compound	space group	case	method	bond length r(N–Hf) in the defect centre [Å]
cubic yttrium oxide	#206	nitrogen dopant on an oxygen site adjacent to a hafnium dopant on an yttrium site (N_O–Hf_Y), q = +1, point group C1	PBEsol at r2SCAN's lattice	2.128